How well do first-principles methods describe tetragonal CaSi2?

Lattice constant c. Calculations give 13.53 Å with DFT-PBE, 13.52 Å with DFT-r2SCAN and 13.47 Å with DFT-PBEsol. In the lab it is 13.53 Å (α-ThSi2 type).

Density. Calculations give 2.61 g/cm³ with DFT-r2SCAN, 2.566 g/cm³ with DFT-PBE, 2.662 g/cm³ with DFT-PBEsol and 2.62 g/cm³ with r2SCAN+rVV10. Measurements give 2.58 g/cm³ (α-ThSi2 type, high-pressure high-temperature synthesised form, X-ray diffraction).